First-principles data

DFT (r2SCAN) predicts that Hf₂LaN₃ (space group P6₃/mmc) has a bulk modulus of 199 GPa. DFT (r2SCAN) predicts that Hf3Zr3Mo4N6S8Br4F2 (space group P3) has a bulk modulus of 35 GPa.